BaCrTeO6 (C2)
functional: r²SCAN+U
maximum atomic magnetic moment μ_max: 1.69 Bohr magnetons
magnetization: 0.00 T
energetic preference for ferromagnetism over the lowest-lying alternative ordering: -2 meV per magnetic atom

FeAl₃O₆ (No. 146)
functional: DFT-PBEsol
maximum atomic magnetic moment μ_max: 3.69 Bohr magnetons
magnetization: 0.00 T
energetic preference for ferromagnetism over the lowest-lying alternative ordering: -7 meV per magnetic atom

Cs9Bi2Mn2Cl7 (I4/mmm)
functional: r²SCAN+rVV10
maximum atomic magnetic moment μ_max: 4.39 Bohr magnetons
magnetization: 0.00 T
energetic preference for ferromagnetism over the lowest-lying alternative ordering: -196 meV per magnetic atom

NpRh₂Si₂ (No. 139)
functional: DFT-PBE
maximum atomic magnetic moment μ_max: 3.54 Bohr magnetons
magnetization: 0.00 T
modulus of the electron spin polarization P(E_F): 0.0 %
energetic preference for ferromagnetism over the lowest-lying alternative ordering: -11 meV per magnetic atom

Mn₃Al₄Si₃N₁₀ (No. 5)
functional: DFT-r2SCAN
maximum atomic magnetic moment μ_max: 3.73 Bohr magnetons
magnetization: 0.00 T
energetic preference for ferromagnetism over the lowest-lying alternative ordering: -323 meV per magnetic atom

La2Y4Os9Al3 (R-3m)
functional: DFT-r2SCAN
maximum atomic magnetic moment μ_max: 0.57 Bohr magnetons
magnetization: 0.15 T
modulus of the electron spin polarization P(E_F): 30 %
energetic preference for ferromagnetism over the lowest-lying alternative ordering: 3 meV per magnetic atom

Fe₄Pt₃Au (No. 123)
functional: DFT-PBE
maximum atomic magnetic moment μ_max: 2.98 Bohr magnetons
magnetization: 1.33 T
modulus of the electron spin polarization P(E_F): 41 %
energetic preference for ferromagnetism over the lowest-lying alternative ordering: 17 meV per magnetic atom

AgMnTeI (No. 9)
functional: DFT-r2SCAN
maximum atomic magnetic moment μ_max: 4.35 Bohr magnetons
magnetization: 0.00 T
energetic preference for ferromagnetism over the lowest-lying alternative ordering: -52 meV per magnetic atom

URuRhZn (No. 129)
functional: DFT-r2SCAN
maximum atomic magnetic moment μ_max: 1.71 Bohr magnetons
magnetization: 0.30 T
modulus of the electron spin polarization P(E_F): 44 %
energetic preference for ferromagnetism over the lowest-lying alternative ordering: 65.3 meV per magnetic atom

CsVMoCl₆ (No. 156)
functional: r²SCAN+U
maximum atomic magnetic moment μ_max: 2.43 Bohr magnetons
magnetization: 0.00 T

Gd₃AuO₆ (No. 2)
functional: DFT-r2SCAN
maximum atomic magnetic moment μ_max: 6.86 Bohr magnetons
magnetization: 0.00 T
energetic preference for ferromagnetism over the lowest-lying alternative ordering: -4 meV per magnetic atom

CoFeO₃ (No. 161)
functional: PBE+U
maximum atomic magnetic moment μ_max: 3.79 Bohr magnetons
magnetization: 0.00 T
energetic preference for ferromagnetism over the lowest-lying alternative ordering: -176 meV per magnetic atom